First-principles data

RPBE run on S replacing Ni at a (111) twin boundary in NiSi (MnP-type), solute coverage 0.88 atoms/nm² (remark: not checked against measurements) finished: segregation energy from the same sort of site in bulk NiSi (negative if bound) (most stable site) = -1.45 eV